Calculated properties

r2SCAN+rVV10 run on single zirconium adatom on a suspended hexagonal SiO2 bilayer without defects, at the transition state for passing through finished: distance of the atom from the monolayer mid-plane = 1.27 Å, net atomic charge of Zr from Bader analysis = 0.54 e, Hirshfeld spin population of Zr, N↑ − N↓ = 2.67 μ_B, total magnetic moment = 4 μ_B, shortest Zr-O distance = 2.56 Å, shortest Zr-Si distance = 3.00 Å
r2SCAN+rVV10 run on dimerized Si(100)-(2×1) with one terminal Si-Cl bond per dimer atom, etch step (*Si)2(*SiCl)SiCl + MeOH(g) → (*Si)2(*SiCl)Si(OCH3) + HCl(g) (MeOH replacing Cl), 1.18 nm² cell (remark: its k-points omit Γ, so the gap may be too wide) finished: position of the slab's lowest empty electronic level after the step and loss of any gaseous product (vacuum level set to zero) = -4.40 eV